Calculations on a neutral Cu-on-Sc antisite in YSc2Cu (space group Cmcm) (32-atom cell) with r²SCAN+SOC yield a density of states within about 0.4 eV of the Fermi level of 1.005 states/eV per atom.
With DFT-r2SCAN, we obtain for Ba3Mg2Al7 (space group C2/m) a density of states within about 0.4 eV of the Fermi level of 0.416 states/eV per atom.
Calculations on the Bi_Pb defect in orthorhombic PbClBr (space group Pnma) (site fraction 1/8) with r²SCAN+rVV10 (remark: doubtful: it relaxed to a cell whose proportions differ from the given one's by over 8%) yield a net spin moment of the cell of 1 μB and a largest spin moment on one atom of 0.404 μB.
With DFT-PBEsol, we obtain for a (110) film of MnRhTe (about 11 Å thick (on the ordered crystal's own axes), with Ni for the outermost Mn) a mean distance to the nearest neighbour of 2.524 Å and a height between the outermost atoms of 8.716 Å.